Calculated properties

Calculations on the reaction TiCpCl3* → Ti(cyclo[CCHCHCHCH])Cl3* + H* on Al-terminated Al3Ti(110) precovered with 8.6 Cl per nm² (1.4 nm² cell) with harmonic transition-state theory on r²SCAN+rVV10//rev-vdW-DF2 (remark: the same calculation in rev-vdW-DF2 missed its lab check on clean surfaces' barriers; the surface itself rearranges; an adsorbed state may be short-lived; the layer rearranges into a higher form than its reference, and a lower one may exist; may include a further rebuilding of the surface; the layer is metastable; may be too fast, as any rise to the separated fragments isn't counted) yield a log10 of the forward rate constant in s⁻¹ at 200 °C of -8.4, a log10 of the forward rate constant in s⁻¹ at 300 °C of -4.8 and a log10 of the forward rate constant in s⁻¹ at 400 °C of -2.3.
Calculations on Na at the Ga position (Na_Ga) in monoclinic Ga₂O₃ (on the Ga site with 6 O neighbours at a mean 2.00 Å, net spin 1 μB at charge -1 and 0 μB at charge -2) with hybrid DFT (HSE06) yield a (2-/-) charge transition level above the VBM of 1.42 eV and a (2-/-) charge transition level below the CBM of 2.79 eV.
Calculations on an O atom (in C7H9O3Ru; bonded to 2 O) of the adsorbed product of the step O-Ru(EtCp)* + O3 → O-Ru(EtCpO3)* (earlier: Ru(EtCp)(dmpd) binds at O-H and loses dmpd as Hdmpd; dmpd = 2,4-dimethylpentadienyl) on α-cristobalite SiO₂(101) with 4.9 Q³ silanols/nm² (coverage 0.61 per nm²) with PBEsol ΔSCF on r²SCAN+rVV10 geometries (remark: not checked against measurements; the product may have lower forms; less sure, as electrons probably drifted into a level that the hole pulls down) yield an O 1s XPS binding-energy shift relative to O bonded to 2 O in O₃ gas of -7.07 eV.
Calculations on an O-site vacancy (V_O) in rutile GeO₂ [No. 136] (net spin 1 μB at charge +1 and 0 μB at charge 0) with HISS (remark: one charge is never the lowest (negative U)) yield a generalized coordinate change ΔQ, charge states +1/0 of 2.86 amu^½ Å and a max. atomic displacement, +1/0 of 0.24 Å.
With r²SCAN ΔSCF on HSE06 geometries, we obtain for an O atom (bonded to 1 Al at 1.74 Å and 2 Hf at 2.09 to 2.32 Å; 2.6 Å from the defect's centre; 1.0 Å into the amorphous HfO2 from the interface) at an O vacancy with added H (charge -1; 0.3 Å into the amorphous HfO2 from the interface) in a stack of amorphous HfO2 on amorphous Al2O3 (remark: atoms' shifts narrowly missed their lab check; one small model of the interface; includes a wider rearrangement of the stack) an oxygen 1s binding energy minus its average over the interior of the amorphous HfO₂ lacking the defect of 0.15 eV.
With DFT (r2SCAN), we obtain for the Si-Si pair (Si_B–Si_B) in c-BN (in its lowest form at each charge) (remark: the pair may not be bound; not checked against measurements) a minimum eigenvalue of the elastic dipole tensor P(q = +2), electron chemical potential at the VBM (positive for a defect that expands the host) of 34.3 eV, an intermediate principal component of the defect elastic dipole in charge state +2, Fermi energy at the valence-band maximum, positive for a defect that expands the host of 34.7 eV and a largest eigenvalue of the defect force-dipole tensor at charge +2, with the Fermi level at the valence band edge (positive when the defect expands the lattice) of 34.8 eV.
Calculations on a freestanding 0.82-nm-diameter nanowire oriented along the [0001] direction of Pd₂Al₃ [No. 164] (17 atoms per repeat, as Al10Pd7, 300 K, current along the wire) with DFT (r2SCAN) (remark: not checked against measurements) yield a ballistic conductance of 4.03 G₀, a ballistic conductance normalised to cross-sectional area of 0.597 ×10¹⁵ S/m², a ballistic conductance per unit area relative to bulk of 1.37 and a relative conductivity σ/σ_bulk (constant-τ approximation, same τ for both) of 0.999.
Calculations on Cp adsorbed on Ir(100) with optB88-vdW//rev-vdW-DF2 (remark: the same calculation in rev-vdW-DF2 missed its lab check) yield a ΔEf [CH₄(g)/H₂(g) reference] of 3.01 eV.
With DFT (r2SCAN), we obtain for Fe at the Ti position (Fe_Ti) in Pb₂ZrTiO₆ [No. 160] a Q_Bader(Fe), q = +1 of 1.98 e, a Q_Bader(Fe), q = -1 of 1.88 e and a Q_Bader(Fe), q = -2 of 1.53 e.
With harmonic transition-state theory on RPBE//rev-vdW-DF2, we obtain for the reaction MoO2(acac)2* → MoO2(CH3C(O)CHC(CH2)O)(acac)* + H* on Mo(321) precovered with 1.2 acac per nm² (1.67 nm² cell, acac: acetylacetonate) (remark: may be too fast, as any rise to the separated fragments isn't counted) a log10 of the forward rate constant in s⁻¹ at 200 °C of 11.7, a log10 of the forward rate constant in s⁻¹ at 300 °C of 11.9, a log10 of the forward rate constant in s⁻¹ at 400 °C of 12.1 and a log10(reaction probability per collision from the gas) at 300 °C, site blocking by the layer ignored of 0.0.
With HSE06-D3(BJ)//r²SCAN+rVV10, we obtain for the reaction Pd* + Cl* + CF3COOH(g) → Pd(CF3COO)* + HCl(g) at a top Pd atom (originally bonded to 4 Cl) on α-PdCl2(110) (1.55 nm² cell) (remark: not checked against measurements) a reaction energy of ligand uptake of 0.87 eV.
With DD-PBE0 + transition-state theory with r²SCAN prefactors, we obtain for H interstitial in 1:1:1 (In:Sn:Zn) amorphous In-Sn-Zn oxide (150-atom sample no. 3) (remark: a learned potential made the glass; the activation energy is too high, to judge by measurements on In-Ga-Zn oxides) an activation energy Ea for diffusion of the defect with charge +1 between 100 and 400 °C of 1.00 eV and a log D0 (base 10, D0 in cm²/s) from the Arrhenius relation D = D0 exp(-Ea/kT), q = +1, 100 to 400 °C of -3.2.
Calculations on the band of the antisymmetric N-C stretch of CH3 bonded to N (3 modes per cell) at the reacting site after the step O-H* + Hf(NMe2)4 → O-Hf(NMe2)3* + HNMe2 on AlN(10-10), with one OH on each top Al and one H on each top N (0.9 nm² cell) with r²SCAN+rVV10 (remark: noisy force constants; the product may have lower forms) yield an intensity-weighted centroid of the harmonic frequencies of 1171 1/cm and a vibrational wavenumber in the harmonic approximation with hydrogen exchanged for deuterium of 1167 1/cm.
Calculations on BAs (F-43m) with 6.25% of the As atoms replaced by Ge (2.3×10²¹ cm⁻³) (periodic array of neutral dopants, at the undoped r2SCAN lattice, no spin-orbit coupling) with LAK on r²SCAN geometries (remark: the same calculation in HSE06 missed its lab check) yield a calculated band gap change of the undoped host at the same hole concentration in a jellium background of 0.036 eV, a m*h,opt of the undoped host at matched carrier density with jellium compensation of 0.389 m_0 and an unscreened plasmon energy of the undoped host at matched hole density in a homogeneous neutralizing background of 2.84 eV.
With PBEsol on HSE06 geometries, we obtain for N on O's site next to Ti on In's site in bixbyite In2O3 [Ia-3] (charge +3, spin 1/2, on the In site with 6 O at a mean 2.19 Å, about C1 symmetry, nucleus: O with 4 In at 2.11 to 2.27 Å, 3.41 Å from the atom with the most spin) an isotropic ¹⁷O HFCC of -2.21 MHz, a ¹⁷O anisotropic HFCC A_aniso (A∥ = A_iso + 2A_aniso) of -3.01 MHz, a nuclear quadrupole coupling constant of ¹⁷O of 1.86 MHz and a Voronoi spin population of the atom of 0.018 electrons.
With DFT-PBEsol, we obtain for the band of the symmetric C-H stretch of CH3 bonded to Ge (one mode per cell) at the reacting site after the step SiH3CH3(g) → SiH3* + CH3* (at the two atoms of one dimer (bare Ge and bare Ge)) on otherwise H-terminated Si(001)-2×1 (2.4 nm² cell) (remark: not checked against measurements; the product may have lower forms) an IR intensity per cell with the field normal to the surface of 1.9 km/mol.
Calculations on the recoil ejection of InBr from the surface of rearranged form of amorphous InGaZnO4 with OH, then modified (OH replaced by Br: 6.9 per nm²) (kick along the outward normal to the group InBr as a whole, which has 3 In-O and 2 In-Br bonds to the surface and whose In lies 1.83 Å below the highest atom, 1.16 nm² cell at 0 K) with r²SCAN+rVV10 on r²SCAN geometries (remark: not checked against measurements; a learned potential made the glass) yield an energy cost of removing a neutral InBr group with both fragment and surface held rigid of 7.03 eV.
With PBEsol ΔSCF on r²SCAN+rVV10 geometries, we obtain for a surface F atom (bonded to Hf; 1.8 Å below the adsorbate-free surface's top heavy atom) beside intact adsorbed H2S on F/a-HfO₂ at 6.7 F atoms nm⁻² (coverage 0.84 per nm²) (remark: its lab check passed, but had no case like this; one small patch, and a learned potential made the glass; the surface is metastable, as it has a lower form) a F 1s core-level binding energy (CLBE, from the surface's pre-adsorption vacuum level, aligned to one measured peak) of 690.37 eV.
Calculations on the reaction Si-O + HBr → Si-Br + H-O of one molecule with one Si-O bond in fluorine-doped silicate glass (SiOF) with 7 at% F (Si₃₆F₈O₆₈ supercell) (at one 1.59 Å bond picked as typical, with the attacked Si bonded to 1 F and 3 O, and the leaving O to 2 Si at an angle of 153° to the bond) with r²SCAN+rVV10 (remark: not checked against measurements; the glass is a bond-switching model) yield a reactant complex energy with respect to the isolated molecule and the empty glass of -0.24 eV.
With DFT (r2SCAN), we obtain for an O atom (neighbours Ga at 1.90 Å (which has 5 O), In at 2.10 Å (4 O), In at 2.25 Å (6 O); 2.46 Å from the defect) at an O vacancy with one H 4.1 Å away (charge -1; as H on metal; the missing O was bonded to 1 In and 2 Ga; the metals nearest to the vacant site are In at 1.6 Å, In at 1.6 Å, In at 2.9 Å, In at 3.2 Å and Ga at 3.5 Å) in amorphous indium gallium oxide with an atomic In:Ga ratio of 2:1 (remark: such values missed their lab check; a learned potential made the glass; metals trap two of the electrons, and in HSE06 such forms are almost never as stable as charge +1) a ¹⁷O NMR quadrupolar coupling parameter C_Q of 4.04 MHz and a ηQ of 0.63.
Calculations on an O atom (neighbours Zn at 2.01 Å (which has 4 O), In at 2.09 Å (6 O), In at 2.13 Å (6 O), In at 2.35 Å (6 O)) in amorphous indium zinc oxide with an atomic In:Zn ratio of 5:1 (defect-free, quenched sample 1, 1 eV broadening, energy scale calibrated to ZnO's measured peak) with r²SCAN with half a core hole (remark: such values missed their lab check; a learned potential made the glass) yield an oxygen K-edge photoabsorption onset (defined by σ reaching 0.25 Mb) of 531.81 eV, an absorption-weighted mean photon energy ⟨E⟩ at the O K edge from 528 to 548 eV of 538.27 eV, an E_peak (O K-edge XAS, peak 1 of 2) of 533.6 eV and an O K-edge absorption peak energy (2nd of 2 peaks) of 538.2 eV.
With PBE0-D3(BJ)/SMD//B3LYP-D4, we obtain for the aqueous oxidation of the Ge-H bond of GeH(SiH3)2-H (a cluster model of SiGe) by H2O2 with NH3 (3 further explicit waters, etchant at 1 mol/L, its parts already together, one-step oxidation) (remark: this method missed its lab check; the change with temperature is unreliable; B3LYP-D4 and ωB97M-V disagree, so the saddle may be misplaced; ωB97M-V's barriers for Ge and SiGe are far above those from measured etch rates) a log10 of the reaction rate per bond in 1/s from the Eyring equation at 80 °C with the preassociated etchant complex at 1 M of -7.5.
Calculations on polar orthorhombic (Pca21) Hf0.5Zr0.5O2 ((011) film at 0% biaxial strain, one quasi-random Hf16Zr16O64 cell, uniform polarization reversal with oxygen crossing the cation planes, through Pbcm) with DFT-PBEsol (remark: the same calculation in r2SCAN+rVV10 missed its lab check; real films switch at far lower fields) yield a homogeneous-switching coercive field from the path's steepest slope, forward of 16.3 MV/cm and an intrinsic switching field from the maximum slope of the energy path, backward of 16.4 MV/cm.
Calculations on the reactant complex of the gas-phase abstraction Rh(EtCp)(chd) + OH → Rh(cyclo[CH2CHCHCHCHCH])(EtCp) + H2O (doublet; chd: 1,3-cyclohexadiene) with PW6B95-D3(BJ)//ωB97X-D3(BJ) (remark: not checked against measurements) yield a H_rel (298 K, separated reactants as zero) of -127.1 kJ mol⁻¹.
Calculations on single O atom adsorbed on Rh(111) with 1.3 preadsorbed hexafluoroacetylacetonate ligands per nm² (1.57 nm² cell, hfac: hexafluoroacetylacetonate) with rev-vdW-DF2 yield a minimum bond length from adsorbed-species oxygen to surface rhodium of 1.99 Å.
With HSE06 on r²SCAN+rVV10 geometries, we obtain for P21/c ZrO₂ with 6.25% of the cations replaced by La, charge-balanced by O vacancies at 1.56% site concentration (clamped to the polar phase's (001) plane at 0% biaxial strain, in its own lowest orientation, one quasi-random Zr30La2O63 cell) (remark: not checked against measurements) a shift of the highest occupied level from its position in the polar Pca2_1 film, using anion alignment of -0.07 eV and an E_CBM − E_CBM(polar Pca21 film), aligned at the anions of 0.07 eV.
Calculations on the 84 O atoms in amorphous In-Ga-Zn-O (In:Ga:Zn = 1:1:4) (defect-free, quenched sample 5) with HSE06 on r²SCAN geometries (remark: such values missed their lab check; a learned potential made the glass) yield a mean absolute C_Q(¹⁷O) (all sites) of 3.32 MHz, an average absolute ¹⁷O NQCC (C_Q) across the 27 sites bonded to 3 metal cations of 4.68 MHz and an average absolute ¹⁷O NQCC (C_Q) across the 57 sites bonded to 4 metal cations of 2.68 MHz.
With ωB97X-D3(BJ), we obtain for the product complex of the gas-phase abstraction Ru(CH2CHCH2)2(cod) + CH3 → Ru(cyclo[CH2CH2CHCHCH2CHCHCH])(CH2CHCH2)2 + CH4 (doublet; cod: 1,5-cyclooctadiene) a ΔS with respect to the free reactants at 298 K and 1 bar of -83.9 J/(mol K), a total Hirshfeld charge of the reactant 1 fragment of 0.05 e and a fragment spin population of reactant 1 of 0.99.
Calculations on the Cl-F pair (Cl_O–F_O) in α-Al₂O₃ [No. 167] (charge +1, spin 1/2, about C1 symmetry, nucleus: F with 2 Al at 1.77 to 1.81 Å, part of the defect, 2.51 Å from the atom with the most spin) with hybrid DFT (HSE06) (remark: this charge is never the stable one; in a test radical the isotropic part was over 25% off the all-electron value) yield a Fermi contact hyperfine constant for ¹⁹F of 1513 MHz and an anisotropic hf coupling A_aniso of ¹⁹F (A∥ = A_iso + 2A_aniso) of 110 MHz.
With HSE06 on r²SCAN geometries, we obtain for a Ga atom (bonded to 4 O and 1 H; to 4 O without the defect; 2.17 Å from the defect) at an O vacancy with one H 3.4 Å away (charge +1; as H on metal; the missing O was bonded to 2 Ga and 1 Zn; the metals nearest to the vacant site are Ga at 1.7 Å, Ga at 2.0 Å, Zn at 2.1 Å, Ga at 3.3 Å and Zn at 3.4 Å) in amorphous gallium zinc oxide with an atomic Ga:Zn ratio of 2:1 (remark: such values missed their lab check; a learned potential made the glass) a gallium-71 quadrupolar coupling C_Q of 23.3 MHz.
Calculations on the reaction H2O(g) → OH* + H* (dissociative adsorption; OH goes to the In adatom and H to the N rest atom) at an adatom and the nearest rest atom (bare In and bare N) on clean InN(0001̄)-(2×2) surface with In adatoms (1.30 nm² cell) with r²SCAN+rVV10 (remark: not checked against measurements) yield an energy change on going from the separated reactants to the product of -2.72 eV.
Calculations on an O atom (bonded to 1 Ga and 3 Zn; 3.74 Å from the defect) at an O vacancy holding two H (charge 0; as two H on metals; the missing O was bonded to 1 Ga and 3 Zn; nearest metals Ga at 1.8 Å, Zn at 2.0 Å, Zn at 2.7 Å, Zn at 2.8 Å and Zn at 3.1 Å) in amorphous Ga-Zn oxide (Ga:Zn = 1:5) with HSE06 on r²SCAN geometries (remark: such values missed their lab check; a learned potential made the glass) yield a ¹⁷O NMR quadrupolar coupling parameter C_Q of 2.50 MHz.